At the DFT (r2SCAN) level, Cs2LiCu3F12 (R-3m, No. 166) shows a volume of 14.4 Å3/atom.

According to HSEsol, PdHfSe2 (P-3m1) has a ΔHf of -1.05 eV per atom.

According to DFT-PBE, V4B3C2 (Cmcm) has a compression modulus of 285 GPa.

At the DFT (r2SCAN) level, SrRh6As4 (I4mm, No. 107) shows a magnetic moment per atom of 0.00 μB per atom.

According to DFT (r2SCAN), Na3Nb5O10 (C2, No. 5) has a ΔHf of -2.56 eV per atom.

At the PBE+U linear response, mean field level, LuMn2Te5 (P4/nmm) (transition: Néel) shows a T_N^MFA (linear response) of 744 K.

According to r2SCAN+rVV10, BaTeF6 (R-3m) has a theoretical density of 5.01 g/cc, a signed distance to the hull of all other phases (positive above) of 103 meV per atom and an E_coh per atom of 4.22 eV per atom.

At the LDA against the same mixture level, YB2C2 (P4/mbm, No. 127) (compare: mixture) shows an E(compound) − E(competing-phase mixture) in DFT-LDA of -36 meV per atom.

According to PBE+U, Fe2OBr4 (C2/m, No. 12) has a volume of 37.4 Å3/atom.

According to DFT-PBEsol, Eu2SiO4 (europium orthosilicate) (C2/m, No. 12) has an energy to promote an f electron to empty band states (Hubbard-I limit) of 2.2 eV.

At the DFT-PBE level, Pb2VCl6 (Fm-3m, No. 225) shows a ΔHf of -1.04 eV per atom.

At the DFT (r2SCAN) level, CsMnCu3Au4 (Cm, No. 8) shows a max. atomic moment of 4.04 μ_B, a magnetic polarization J of 0.00 T, an absolute DOS spin polarization at EF of 0.0 % and an energy of the lowest non-ferromagnetic order relative to the ferromagnetic state of -21 meV per magnetic atom.

At the r2SCAN+rVV10 level, GeAs4Te5 (P3m1, No. 156) shows a calculated VBM–CBM gap of 0.27 eV.

At the DFT (r2SCAN) level, ThP2 (Pnma, No. 62) shows a magnetic moment per atom of 0.00 μB per atom.

According to DFT-PBEsol, CeAsS (P4/nmm, No. 129) (remark: the magnetic order is undecided) has a magnetic moment per atom of 0.00 μB per atom.

At the an optimally tuned hybrid with spin-orbit coupling level, NaZnP (P4/nmm, No. 129) shows a calculated VBM–CBM gap of 1.85 eV.